At the DFT (PBEsol) level, RbGeBrI2 [Cm] (+2.4% uniaxial strain along [001]) (remark: without LO-TO splitting) shows a highest-frequency Γ mode without LO–TO splitting of 172 cm⁻¹.
At the DFT (PBE) level, MoWCr$_{2}$N$_{4}$ [P3m1] ((0001) biaxial strain, ε = -1%) shows a length of lattice vector a of 2.771 angstrom, a cell length c of 10.95 angstrom, a ρ of 10.03 g/cm3, an average nearest-neighbor distance of 2.079 angstrom, a distance from tungsten to the closest atom in its first coordination shell of 2.114 angstrom and a first-shell W bond distance (max.) of 2.117 angstrom.
At the rigid-ion Morse (force field) level, hexagonal Gd$_{2}$O$_{3}$ [P$\bar{3}$m1] (-3% [1$\bar{1}$00] uniaxial strain) shows a strain energy E$_{s}$ of -3.626 meV atom⁻¹ and a uniaxial stress σ (positive in tension) of 1.565 GPa.
According to revPBE, WTiO4 [Cmmm] has a V/N of 11 Å^3/atom.
According to DFT (LDA), VWSeTe$_{3}$ [P3m1] ((0001) biaxial strain, ε = -1.2%) has an electronic density of states near the Fermi level (within about 0.2 eV) of 0.491 states/eV per atom, a spin polarisation near the Fermi level of -5.01 % and a largest single-site spin moment (m$_{max}$) of 0.546 μ_B.
According to MS2, AlInO$_{3}$ [I4/mcm] (remark: doubtful) has a direction-averaged hole mass m$_{h}$ (harmonic mean) of 2.243 mₑ.
At the DFT (PBEsol) level, GaInN2 [Cm] (remark: doubtful) shows a direction-averaged hole mass m$_{h}$ (harmonic mean) of 0.658 mₑ.
According to LDA (VWN), WTi [P2$_{1}$/m] has an electronic density of states near the Fermi level (within about 0.2 eV) of 1.207 states/eV per atom and an avg. Fermi velocity v$_{F}$ of 3.346 10⁵ m/s.